Computed values

formula, symmetry, functional, formation energy [eV per atom]
TiFeAsSe2, C2/m, r²SCAN+rVV10, -0.68
I-WCu2S4, -, r²SCAN+D4, -0.53
Sn2AgHf, P4/nmm, DFT (r2SCAN), -0.16
SrAcFeReO6, P4/mmm, r²SCAN+U, -2.61
Sn2Co2Ge, P-6m2, DFT (r2SCAN), 0.14
VO2F, P1, r²SCANh, -2.63
RbNaCoMnSe3, C2/m, DFT (r2SCAN), -0.94
NbTa2Zr6C2N7, P63mc, DFT (r2SCAN), -1.57
Mo2Hf2N, Pmmm, DFT (r2SCAN), -0.81
IrCo2Mn, P4/mmm, DFT (r2SCAN), -0.22
In2Pt5Ba, C2/m, DFT (r2SCAN), -0.63
Mg2ZrAu, C2/m, DFT (r2SCAN), -0.35